Crystal & Symmetry & Method & Remark & Result \\
\hline
hexagonal Cu$_{4}$Ga$_{2}$Zr$_{3}$ & P-62m & r²SCAN+D3(BJ) & - & formation enthalpy -0.41 eV/atom \\
monoclinic ordered SnS$_{0.6}$Te$_{0.4}$ & C2/m & GGA-PBEsol & without LO-TO splitting & highest phonon wavenumber at q = 0 (without LO–TO splitting) 188 1/cm \\